Calculated properties

formula	space group	case	functional	volume [Å³ per atom]
Mg2CdZn2O5	R-3m	-0.75% uniaxial strain along [1-100]	PET-MAD-S 1.6 (machine-learned potential)	10.2
ordered AlP$_{0.5}$Sb$_{0.5}$	#26	uniaxial [001] strain of -1.2%	DFT (LDA)	23.9
PbSSeSn	#10	+1.6% equibiaxial strain in (010)	DFT (LDA)	25.6
CGeSi$_{10}$	#8	-	GFN1-xTB (tight binding)	20.2
CuRhTe$_4$	#10	-	MACE-MPA-0 (machine-learned potential)	25.9
ZnSnSb$_2$ (zinc tin antimonide)	#8	-	DFT-r2SCAN	31.5
AsNO	#24	-	DFT-r2SCAN	14.9
AlAuCdS$_3$	#8	-	DFT-r2SCAN	22.5